Computed values

rhombohedral Hf2Mn3Ga (space group R-3m), at a pressure of 20 GPa by vdW-DF-cx -> calculated band gap 0.00 eV
NiB4 (space group R-3m), +0.8% biaxial strain in the (0001) plane by PBEsol+DMFT -> calculated band gap 0.00 eV
tetragonal Co3Al2 (space group P4/mmm), under biaxial strain of +1.5% in the (001) plane by PBEsol -> energy relative to the unstrained cell 3.191 meV/atom, mean in-plane stress, positive in tension 2.990 GPa
TiPdS2 (space group P-6m2) by PBEsol -> density of states within about 0.2 eV of the Fermi level 0.745 states/eV per atom, mean Fermi velocity 2.900 10⁵ m/s, shear modulus (Hill average) 36.02 GPa, Young's modulus (Hill average) 96.77 GPa, elastic constant C11 125.2 GPa, elastic constant C12 50.99 GPa
rhombohedral Pb3Zn2Te5 (space group R-3m), lattice parameters set to Pb3Cd2Te5 values by r2SCAN -> density of states within about 0.2 eV of the Fermi level 0.034 states/eV per atom
triclinic IBrCl2 (space group P-1) by rVV10 (remark: without LO-TO splitting) -> highest zone-center phonon frequency 280 cm-1
trigonal Ge2Bi2Te5, under biaxial strain of -2.4% in the (0001) plane, other dimensions fixed by PBEsol -> hole mass (harmonic mean over directions) 0.083 m_e
monoclinic AlNF (space group C2/m), lattice parameters set to InNF values by LDA -> mean electron effective mass 0.63 m_e